First-principles data

At the PBE+rVV10L level, Al3Ni2Co in P4/mmm (+6.75% shear strain between [100] and [001]) shows a density of states N(E) averaged over approximately E_F ± 0.2 eV of 0.500 states/eV per atom, a strain energy E_s of 21.93 meV atom⁻¹ and a shear component of the stress tensor of 8.710 GPa. At the LDA level, VTiO4 in Cmmm (-2.4% biaxial strain in the (100) plane) shows a density of states N(E) averaged over approximately E_F ± 0.2 eV of 0.450 states/eV per atom, a spin polarization near the Fermi level of 86.93 % and a largest atomic spin magnetic moment of 0.956 Bohr magnetons. At the LDA level, SnIn4Ag3 in Pm (+2% uniaxial strain along [001], other dimensions held) shows a density of states N(E) averaged over approximately E_F ± 0.2 eV of 0.359 states/eV per atom and a stress along the uniaxial loading direction (positive for tension) of 1.258 GPa. At the rev-vdW-DF2 level, Ti4CN in I-4m2 shows a density of states N(E) averaged over approximately E_F ± 0.2 eV of 0.527 states/eV per atom. At the r2SCAN level, rhombohedral chromium sesquiselenide (remark: doubtful) shows a density of states N(E) averaged over approximately E_F ± 0.2 eV of 0.068 states/eV per atom and a spin polarization near the Fermi level of 95.11 %. At the RPBE level, SnNbSr2O6 in I4/m shows a density of states N(E) averaged over approximately E_F ± 0.2 eV of 0.190 states/eV per atom. According to vdW-DF-cx, In3Ag3Au2 in Pmm2 has a density of states N(E) averaged over approximately E_F ± 0.2 eV of 0.258 states/eV per atom. At the LAK level, Mn2Sb in P4/nmm (spins alternating (110) planes) shows a density of states N(E) averaged over approximately E_F ± 0.2 eV of 0.403 states/eV per atom, a spin polarization near the Fermi level of 66.82 % and a largest atomic spin magnetic moment of 3.841 Bohr magnetons. Experimentally, Mn2Sb (Cu2Sb type, P4/nmm) has an ordered moment of 2.13 μB (for Mn, site M(I)). According to PBEsol, NiPtGeSi in Pmc21 (+2.25% shear strain between [001] and [100]) has a density of states N(E) averaged over approximately E_F ± 0.2 eV of 0.256 states/eV per atom, a strain energy E_s of 2.063 meV atom⁻¹ and a shear component of the stress tensor of 2.107 GPa. At the PBE level, a sheet of TaSnSe4 (-1.5% uniaxial strain along a shortest lattice vector) shows a density of states N(E) averaged over approximately E_F ± 0.2 eV of 0.404 states/eV per atom, a strain energy E_s of 1.321 meV atom⁻¹ and a uniaxial stress (tension positive) of -0.751 N/m. According to revPBE, Mo2Rh in Fm-3m (at 3 GPa) has a density of states N(E) averaged over approximately E_F ± 0.2 eV of 1.065 states/eV per atom and a Fermi velocity averaged over the Fermi surface of 3.836 10⁵ m/s. At the r2SCAN level, TiNb4CN4 in C2/m (+3% uniaxial strain along [100], other dimensions held) shows a density of states N(E) averaged over approximately E_F ± 0.2 eV of 0.412 states/eV per atom, a strain energy E_s of 13.09 meV atom⁻¹ and a stress along the uniaxial loading direction (positive for tension) of 13.09 GPa.